With r2SCAN, we obtain for BaNiIn4 (Pmma) an enthalpy of formation of -0.4 eV per atom. Calculations on K3Ag2PuBr9 (C2/m, no. 12) with r2SCAN+U yield a 4d-projected local density of states at the Fermi level per eV per silver atom of 0.41, a 6d-projected local density of states at the Fermi level per eV per plutonium atom of 0.027, a 5f-projected local density of states at the Fermi level per eV per plutonium atom of 2.82 and a 4p-projected local density of states at the Fermi level per eV per bromine atom of 0.23.